According to DFT (PBEsol), SrCaIrGaO$_{6}$ (space group #8) (+1% uniaxial strain along [001]) has a magnetic moment per atom of 0.2 μB per atom.
At the DFT (PBEsol) level, TiCo4Cu (space group F-43m) (remark: without LO-TO splitting) shows a highest Γ-point phonon frequency of 436 cm^-1.
At the DFT (PBEsol) level, AgCu4Sn (space group F-43m) shows an atomic volume of 14 A^3/atom.
According to PET-MAD-S 1.6 (machine-learned potential), In$_{2}$GaAs$_{3}$ (space group #139) has a formation energy from the elements of -0.1 eV/atom.
According to rev-vdW-DF2, V$_{2}$ZrS$_{4}$Te$_{2}$ (space group #164) has a computed E$_{g}$ of 0.0 eV.
According to SCAN, In$_{3}$AlAs$_{2}$Sb$_{2}$ (space group #115) (remark: doubtful: it includes the strain energy of another functional's geometry) has a formation energy from the elements of -0.3 eV/atom.
At the r2SCAN+SOC level, FePd$_{2}$Ni (space group #10) (at 12 GPa) shows an electronic density of states near the Fermi level (within about 0.2 eV) of 0.722 states/eV per atom, a highest spin magnetic moment among all atomic sites of 3.225 Bohr magnetons and a magnitude of the largest atomic orbital magnetic moment of 0.048 Bohr magnetons.
According to DFT (PBEsol), CaRh3Ge2 (space group P6/mmm) (-3% uniaxial strain along [0001], other dimensions held) (remark: doubtful: the k-mesh, or the interpolation on it, may be too coarse) has an electronic density of states near the Fermi level (within about 0.2 eV) of 0.298 states/eV per atom.
At the PET-OMAD-S (machine-learned potential) level, ZrGeSi$_{2}$O$_{8}$ (space group #143) shows a lowest ω$_{opt}$(Γ) (< 0 if imaginary) of -42.29 cm^-1.
According to MACE-MPA-0 (machine-learned potential), ScBiO4 (space group Cmmm) (-0.5% biaxial strain in the (010) plane) has an E$_{strained}$ − E$_{unstrained}$ of 0.773 meV per atom and a half-trace of the in-plane stress tensor (compression negative) of -1.869 GPa.
At the DFT (PBEsol) level, Y$_{3}$Fe$_{2}$B$_{2}$N$_{3}$ (space group #139) (spins ferromagnetic) shows a computed E$_{g}$ of 0.0 eV.
According to PET-OMat-S (machine-learned potential), V$_{3}$Mo$_{2}$Cr$_{4}$ (space group #164) has an atomic volume of 13 A^3/atom.
At the HSE06+D3 level, C7H9NO2S (space group P1) (at 1 GPa) (remark: doubtful) shows an electron effective mass of 1.99 m_e.
According to DFT (PBEsol), SnCd2ZnSe4 (space group P1) has an electron effective mass of 0.42 m_e.
According to PET-OMat-S (machine-learned potential), CsSrH$_{3}$ (space group #221) (+1% uniaxial strain along [001]) (remark: without LO-TO splitting) has a highest Γ-point phonon frequency of 992 cm^-1.
At the rev-vdW-DF2 level, CuRhI$_{6}$ (space group #12) shows an electronic density of states near the Fermi level (within about 0.2 eV) of 0.736 states/eV per atom.
At the MS-PBEl level, PuRu$_{3}$C (space group #221) shows a magnetic moment per atom of 0.8 μB per atom.
At the SevenNet-0 (machine-learned potential) level, Ti$_{3}$Ir$_{2}$NiIn$_{2}$Si (space group #38) (Pm order with 30% unlike pairs) shows an atomic volume of 16 A^3/atom.
According to DFT (PBEsol), Fe4Ni3Mn (space group Pmmm) (remark: doubtful) has an atomic volume of 11 A^3/atom.
At the DFT (PBEsol) level, Mn$_{5}$Cr (space group #65) shows an electronic density of states near the Fermi level (within about 0.2 eV) of 1.383 states/eV per atom.
At the DFT (PBEsol) level, Fe$_{3}$Pd$_{4}$ (space group #12) (remark: without LO-TO splitting) shows a highest Γ-point phonon frequency of 242 cm^-1.
According to EV93, NaIn$_{2}$Br$_{3}$ (space group #12) (C2 order with 50% unlike pairs) has a mean high-frequency relative permittivity of 4.290 and a zero-frequency electronic refractive index (directional average) of 2.071.
According to rVV10, C$_{2}$H$_{4}$As$_{4}$ (space group #9) has a lowest ω$_{opt}$(Γ) (< 0 if imaginary) of 22.75 cm^-1.
At the mBJ level, γ-Ge$_{3}$N$_{4}$ (-1.6% biaxial strain in the (110) plane) shows a computed minimum direct energy gap of 3.550 eV.